Simulation summary

crystal & system & theory & zero-phonon line for hole capture in charge state +1 [eV] & E_rel (h⁺ capture at q = +1) [eV] & mean phonon energy ħω for hole capture at q = +1 [meV] & classical barrier ΔEb for non-radiative hole capture in the +1 charge state [eV] & peak photon energy emitted if hole capture by the +1 charge state is radiative [eV] & 300 K emission peak width (FWHM) for capture of a VBM hole by the +1 charge state [eV] \\
\hline
triclinic bismuth orthoniobate & Nb on the Bi site, Wyckoff position 2i (0.22, 0.17, 0.13) & r2SCAN with HSE06 band edges & 3.24 & 0.60 & 67 & 2.93 & 2.64 & 0.51 \\